Computed values

| formula | case | theory | remark | quadrupole coupling constant C_Q of ¹¹⁵In [MHz] | electric-field-gradient (EFG) asymmetry η |
|---|---|---|---|---|---|
| low-density non-crystalline InGaZnO$_{4}$ (mass density 5.24 g/cm³) | In atom (with a share of the trapped electrons; neighbours O at 2.06, 2.18 and 2.19 Å; nearest metal Zn at 2.63 Å; 1.86 Å from the defect) at an O vacancy (charge 0; the missing O was bonded to 1 In and 3 Zn; nearest metals Zn at 1.8 Å, In at 1.9 Å, Zn at 2.3 Å and Zn at 2.7 Å) | r2SCAN | such values missed their lab check, which had only other elements; a learned potential made the glass | -364 | 0.75 |